Computed values

At the PBEsol level, the Sb_Ge defect in HfTa2Ge2 (P4/mbm) (1 in every 12 substituted) shows an electronic density of states near the Fermi level (within about 0.4 eV) of 0.421 states/eV per atom.
According to PBEsol, In substituting for Au in CaAuZn3 (C2/c) (1 in 6) has an electronic density of states near the Fermi level (within about 0.4 eV) of 0.442 states/eV per atom.
According to LDA, Ni substituting for Co (next to 6 Co, 3 Rh and 3 Ru) in Ru5Rh3Co4 (P3m1) (25% Ni) has an electronic density of states near the Fermi level (within about 0.4 eV) of 1.144 states/eV per atom, a spin polarisation near the Fermi level of -5.27 %, a total spin moment per cell of 4.161 μB and a maximum atom-resolved spin moment of 1.621 μB.
According to MVS, Sr2PtNi3Sb4 (P-4m2) has an electronic density of states near the Fermi level (within about 0.4 eV) of 0.545 states/eV per atom.